Calculated properties

Mg$_3$Sn$_5$O$_8$ in Pm, neutral V$_{O}$ (site 4 of 8), calculated in a cell of 32 atoms by HSE06+D3(BJ) → theoretical widest gap near the Fermi level 0.939 eV, theoretical gap between filled and empty levels 0.939 eV
InGaAl2N4 in P-42c, P_N center, 1 of 16 replaced by HSE06 → theoretical widest gap near the Fermi level 1.954 eV, theoretical gap between filled and empty levels 1.954 eV
Cu2Al2S3Te in C2, As substituting for Te, 1 in 4 by r2SCAN+D3(BJ) (remark: doubtful: the moment doesn't fit the electron count, so bands are partly filled on this k-mesh) → theoretical widest gap near the Fermi level 1.523 eV, theoretical gap between filled and empty levels 0.000 eV
ordered Mg$_{0.25}$Cd$_{0.75}$S in P3m1 by HSE06 → theoretical widest gap near the Fermi level 2.548 eV, theoretical gap between filled and empty levels 2.548 eV
thortveitite-type Sc$_2$Ge$_2$O$_7$ in C2/m, Mn$_{Ge}$, 1 in every 6 substituted by HSE06 → theoretical widest gap near the Fermi level 3.003 eV, theoretical gap between filled and empty levels 3.003 eV, net spin moment of the cell 3 μB, largest spin moment on one atom 2.524 μB
Bi2Sb2S3Te3, neutral Bi-on-Te antisite (next to 2 Bi and 1 Sb) in a sheet, 20-atom cell by LDA → theoretical widest gap near the Fermi level 0.446 eV, theoretical gap between filled and empty levels 0.000 eV
ordered Ga$_{0.25}$Al$_{0.75}$As in I$\bar{4}$2m, Si$_{Al}$ (site 1 of 2), 1 in every 15 substituted by HSE06 → theoretical widest gap near the Fermi level 2.037 eV, theoretical gap between filled and empty levels 0.000 eV; vs experiment: undoped Ga0.25Al0.75As (alloy, F-43m): band gap = 2.0 eV (300 K, indirect, Schottky barrier photoresponse)
CaIrO3-type MgSiO$_3$, Ti$_{Mg}$, 1 in every 10 substituted by HSE06 → theoretical widest gap near the Fermi level 3.918 eV, theoretical gap between filled and empty levels 2.583 eV, net spin moment of the cell 2 μB; vs experiment: undoped MgSiO3 (enstatite, Pbca): band gap = 8.8 eV (300 K, normal-incidence specular reflectance)
Pb$_5$ZnS$_5$Te in P1, neutral V$_{Pb}$ (next to 3 S), calculated in a cell of 24 atoms by HISS → theoretical widest gap near the Fermi level 1.330 eV, theoretical gap between filled and empty levels 0.621 eV
NaBa$_2$O$_6$I in I4/mmm by PBEsol → theoretical widest gap near the Fermi level 1.916 eV, theoretical gap between filled and empty levels 1.916 eV
Cd$_3$Zn$_3$STe$_5$ in P1, neutral V$_{Cd}$ (site 1 of 3), calculated in a cell of 24 atoms by HSE06 → theoretical widest gap near the Fermi level 1.434 eV, theoretical gap between filled and empty levels 0.000 eV
NaLiSn$_2$Br$_6$ in R3, neutral Li$_{Sn}$ (site 1 of 2), calculated in a cell of 30 atoms by PBEsol (remark: doubtful: the moment doesn't fit the electron count, so bands are partly filled on this k-mesh) → theoretical widest gap near the Fermi level 1.979 eV, theoretical gap between filled and empty levels 0.000 eV
Hf$_3$Si$_3$N$_8$ in C2, neutral V$_{Hf}$ (site 1 of 2), calculated in a cell of 28 atoms by LAK → theoretical widest gap near the Fermi level 0.826 eV, theoretical gap between filled and empty levels 0.826 eV
YSc$_2$AlN$_4$ in Cmmm by HSE06 → theoretical widest gap near the Fermi level 1.203 eV, theoretical gap between filled and empty levels 1.203 eV
Ba5Ta4O15 in P-3m1, Hf substituting for Ba (site 1 of 3), 1 in 5 by HSE06 → theoretical widest gap near the Fermi level 3.353 eV, theoretical gap between filled and empty levels 0.707 eV; vs experiment: undoped Ba5Ta4O15 (layered perovskite type, P-3m1): band gap = 3.9 eV (powder)
Cu2ZnSnS4 in I-42m, Cd substituting for Zn, 1 in 4 by PBEsol (remark: doubtful: the result may have an error that comes from the set-up or the analysis) → theoretical widest gap near the Fermi level 0.247 eV